Li$_{3}$Fe$_{3}$SbO$_{8}$ in C2/m, no. 12 | r2SCAN+U | atomic volume: 10.4 Å³/atom
LiAuGeO$_{4}$ in C2/c, no. 15 | DFT-r2SCAN | atomic volume: 12.2 Å³/atom